Calculated properties

Q: What does RPBE ΔSCF on r2SCAN+rVV10 geometries give for a surface Rh atom (bonded to 9 Rh, and to Al of the adsorbate; level with the adsorbate-free surface's top heavy atom) beside reacted AlMe2Cl (split into CH3AlCl (on Rh) and CH3 (on Rh)) on clean Rh(111) surface (coverage 1.01 per nm²) (remark: its lab check passed, but had no case like this; other products may be lower)?
A: The EB(Rh 3d5/2) (EF = 0, calibrated to one experimental line) is 306.85 eV and the Rh 3d5/2 binding energy shift relative to the substrate peak is -0.37 eV.